Computed values

RPBE//r2SCAN+rVV10 predicts that (dimethylamino)dimethyl(3,3,3-trifluoropropyl)silane adsorbed on bare Mo(110) (1.12 nm² cell) (remark: not checked against measurements) has a molecular adsorption energy (negative if bound) of 0.70 eV.
rev-vdW-DF2//r2SCAN+rVV10 predicts that bis(tert-butylimido)bis(dimethylamido)molybdenum adsorbed on a full inhibitor layer of butanal (bound by butanal → C4H7O* + ½ H2; 4.0 per nm²) on pristine W(110) (simulation cell cross-section 1.48 nm²) (remark: not checked against measurements) has a molecular adsorption energy (negative if bound) of -0.56 eV.
rev-vdW-DF2//r2SCAN+rVV10 gives trimethylaluminium adsorbed on a full inhibitor layer of (dimethylamino)trimethylsilane (bound by SiMe3(NMe2) + H* → SiC3H9* + C2H7N; 2.7 per nm²) on amorphous Al2O3 with 7.2 OH per nm² (1.11 nm² cell) (remark: not checked against measurements; one patch of a glass that a learned potential made; the slab has a lower form) a molecular adsorption energy (negative if bound) of -0.65 eV.
r2SCAN+rVV10 gives HfI4 adsorbed on a full inhibitor layer of pyridine (bound by pyridine → pyridine*; 2.5 per nm²) on pristine Ru(0001) (simulation cell cross-section 1.57 nm²) (remark: not checked against measurements) a molecular adsorption energy (negative if bound) of -0.72 eV.